TiPN3 (C2/c) by r2SCAN => distance to the next valence band 0.00 eV
GaTl2NaBr4 (P2/m) by r2SCAN+rVV10 => distance to the next valence band 1.96 eV
ScRbS2 (R-3m) by r2SCAN => distance to the next valence band 0.00 eV
Pa2TeCl8 (C2/m) by r2SCAN+rVV10 => distance to the next valence band 0.10 eV
ZrCl4 (P2/c) by r2SCAN+rVV10 => distance to the next valence band 0.00 eV
C2H8ClN5O (P-1) by r2SCAN+rVV10 => distance to the next valence band 0.38 eV
YTmNa2Te4 (P2/m) by r2SCAN+rVV10 => distance to the next valence band 0.00 eV
C14H16Cl2N4O4 (C2/c) by r2SCAN+rVV10 => distance to the next valence band 0.00 eV
Ga3Cr (P42/mnm) by r2SCAN => distance to the next valence band 0.27 eV
SiTe2 (P21/c) by r2SCAN+rVV10 => distance to the next valence band 0.12 eV
TmK3Sb2O6 (P-3m1) by r2SCAN => distance to the next valence band 0.57 eV
K4CdAs2 (R-3m) by r2SCAN+rVV10 => distance to the next valence band 0.00 eV
CuLaBaTeS2 (Cmcm) by r2SCAN+rVV10 => distance to the next valence band 0.13 eV
BaAg4Te3 (P4/mmm) by r2SCAN+rVV10 => distance to the next valence band 0.00 eV
PaIn2LiSe4 (P2/m) by r2SCAN+rVV10 => distance to the next valence band 0.64 eV
CeTlCsCl6 (P-31c) by r2SCAN+rVV10 => distance to the next valence band 0.00 eV
BaAs2S4 (P21/c) by r2SCAN+rVV10 => distance to the next valence band 0.00 eV
Pt2MgLi2O6 (C2/m) by r2SCAN => distance to the next valence band 0.09 eV
TlNa2K3F6 (C2/m) by r2SCAN => distance to the next valence band 2.01 eV
TiCa2GeO6 (P4/mmm) by r2SCAN => distance to the next valence band 0.00 eV
C10H10CdCl2N2S2 (C2/c) by r2SCAN+rVV10 => distance to the next valence band 0.00 eV
VZnAgO4 (I-4) by r2SCAN => distance to the next valence band 0.18 eV
La2TeO6 (P21/c) by r2SCAN => distance to the next valence band 0.00 eV
Pb2AgNaCl6 (R3) by r2SCAN+rVV10 => distance to the next valence band 0.00 eV